Calculated properties

1. MgHgZn2Te4 (P3m1): r²SCAN calculated density 5.702 g cm⁻³, nearest-neighbor distance averaged over all atoms 2.711 Å, length of lattice vector a 4.449 Å, c 14.72 Å, ⟨d⟩ from the Te site to its 4 NNs 2.738 Å